Simulation summary

SrBaHf₂O₆ in #225
functional: DFT (PBEsol)
formation energy: -3.5 eV/atom

Ir₂PdNiSi₄ in #6
functional: SCAN
remark: doubtful: it includes the strain energy of another functional's geometry
formation energy: -0.7 eV/atom

RuSi in #225
functional: PET-OMat-S (machine-learned potential)
formation energy: 0.0 eV/atom
measured: RuSi (phase not stated): formation enthalpy -67 kJ/mol, or -0.347 eV/atom (298 K)

Cs₂Pb₂Cl₃I₃ in #115
functional: PET-MAD-S 1.6 (machine-learned potential)
formation energy: -1.5 eV/atom